Simulation summary

Compound	System	Method	Shortest Y-Br distance (center to ligand) [Å]	Longest Y-Br distance (center to ligand) [Å]	Smallest Br-Y-Br angle [degrees]	Largest Br-Y-Br angle [degrees]
gaseous YBr3⁺	doublet, cation of: yttrium tribromide	ωB97X-D3(BJ)	2.491	2.630	67	116